DFT results

* tetragonal As2 Ca1 Sn1 (No. 122): DSH calculated bandgap 1.55 eV